4Ha-TaSe2, tantalum-site platinum (site 3 of 3), doped with 25% platinum
functional: DFT (LDA)
DOS near EF (about ±0.4 eV): 0.591 states/eV per atom

Zr3Co2In3 [P31m], neutral Co vacancy, 24-atom cell
functional: DFT (r2SCAN)
DOS near EF (about ±0.4 eV): 0.579 states/eV per atom